Calculated properties

α-quartz O₂Si (P3₂21, no. 154), Cuᵢ–N_{O}, charge +2, spin 1, about C1 symmetry, nucleus: O with 2 Si at 1.59 to 1.63 Å, 2.61 Å from the atom with the most spin / PBEsol on HSE06 geometries / isotropic part of the ¹⁷O hyperfine tensor -6.20 MHz / axial component of the ¹⁷O hyperfine tensor, (A∥ − A_iso)/2 -5.00 MHz / ¹⁷O quadrupole coupling constant -4.54 MHz / site spin magnetisation (Voronoi-cell integration) 0.064 electrons
bare W(110) versus amorphous Si₃N₄ with 4.3 NH₂ and 4.3 NH per nm², initial uptake of tetrakis(dimethylamido)hafnium after the inhibitor 3-hexyne (100 Pa; a full layer wherever it stays), gas-phase precursor at a pressure of 10 Pa / transition-state theory on rev-vdW-DF2//r²SCAN+rVV10 (no better than guessing on published processes) (remark: this method missed its lab check on sticking probabilities; first steps on ideal surfaces, not a film's selectivity; one patch of a glass that a learned potential made; the slab has a lower form; this approach missed its lab check on selectivity; uptake on W(110) is rough) / log10 of the uptake rate ratio of W(110) to Si₃N₄ at 150 °C -20.2 / log10 of the uptake rate ratio of W(110) to Si₃N₄ at 250 °C -16.3 / log10 of the uptake rate ratio of W(110) to Si₃N₄ at 350 °C -13.7
zinc-blende BP, Sb_{B} defect, dopant-favourable growth limit, (Δμ_Sb, Δμ_B) = (0, -0.96) eV with respect to the elements / r²SCAN with HSE06 band edges (remark: not converged with the cell's size; an unsure finite-size correction; not checked against measurements) / formation energy at the VBM for charge state +2 3.53 eV / formation energy (EF = Eg/2) 5.49 eV
product complex of the gas-phase protolysis Ir(MeCp)(chd) + CH3OH → Ir(CH3O)(chd) + MeCpH, singlet; MeCpH: 1-methylcyclopentadiene, chd: 1,3-cyclohexadiene / ωB97X-D3(BJ) / d(H–C) for the bond formed by the reaction 1.10 Å / bond order (Mayer) of the H–C bond formed on going from reactants to products 0.93
gaseous AsO⁻, triplet, anion of: arsenic monoxide / r²SCAN-D4//ωB97X-D3(BJ) (remark: the singlet is spin-contaminated, so the true gap is probably about twice this) / singlet–triplet splitting ΔEST (singlet minus triplet, no ZPE) 0.24 eV
3C-SiC (F-43m), He migration by the interstitial mechanism, path: the lowest for long-range travel, charge 0 / HSE06 (remark: not checked against measurements) / diffusion energy barrier 1.57 eV / migration volume (positive if pressure raises the barrier) 1.8 Å3 / slope of migration energy vs. tensile biaxial strain in the (001) plane -35 meV/% / minimum strain derivative of the migration barrier over orientations, uniaxial stress along [110] (tensile strain positive) -59 meV/% / largest (most positive) strain coefficient of the migration energy among orientations, under uniaxial tension along [110] 23 meV/%
S substituting for Al at the metastable form of the coincidence interface of IrAl(110) with O-terminated α-quartz SiO2(0001), Al replaced by a solute atom 0.8 Å from the interface, coverage one solute per 1.27 nm², 10 and 6 surface cells matched, relative rotation 0°, SiO₂ strained 1.4% and -0.6% / r2SCAN (remark: not checked against measurements; an idealized interface, with no sites tried inside the SiO2; the partner has distorted; the clean interface may be only metastable; the host has moments that may be an artifact; the solute relaxes over 1 Å off that site) / solute binding energy relative to a substitutional site in bulk IrAl, negative if bound -3.28 eV
amorphous WO3 with 4.1 OH per nm² (a model of tungsten's native oxide), reaction O-H* + Hf(NMe2)4 → O-Hf(NMe2)3* + HNMe2 (Hf(NMe2)4 = tetrakis(dimethylamido)hafnium) at a full inhibitor layer of trimethoxy(propyl)silane (bound by Si(nPr)(OMe)3 + H* → SiC5H13O2* + CH4O; 2.0 per nm²), 1.46 nm² cell / optB88-vdW//r²SCAN+rVV10 (remark: not checked against measurements; from a constrained structure, not a true saddle; one patch of a glass that a learned potential made) / ETS − E(separated reactants) 0.33 eV / ETS(inhibited) − ETS(uninhibited), each at its best site 1.79 eV
the gas-phase ion-pair formation e⁻ + CHBr → CBr⁺ + H⁻ + e⁻ / ωB97M-V//ωB97X-D3(BJ) (remark: not checked against measurements; a ground state's spin is unsure) / thermodynamic energy threshold E_thr at 0 K 11.37 eV
amorphous In-Ga-Zn oxide (In:Ga:Zn = 1:3:6), Zn atom (bonded to 4 O at 1.91 to 2.01 Å), defect-free, quenched sample 4 / HSE06 on r²SCAN geometries (remark: such values missed their lab check; a learned potential made the glass) / QCC C_Q for Zn-67 -19.5 MHz
β-N₄Si₃, Hᵢ–B_{Si}, overall spin moment 0 μB when the defect charge is 0, 1 μB when it is -1, metastable arrangement when it is 0 / HSE06 (remark: one charge is never the lowest (negative U)) / mass-weighted displacement ΔQ between charge states 0 and -1 1.87 amu^½ Å / largest atom displacement on changing charge state, 0/-1 1.14 Å
hcp Ru Σ7 (0001) twist grain boundary containing O, substitutional at the most open Ru site, one solute per 1.33 nm² / r2SCAN (remark: this method missed its lab check; the solute relaxes over 1 Å off that site) / segregation energy relative to an interstitial site in bulk Ru (negative = favorable segregation) -0.50 eV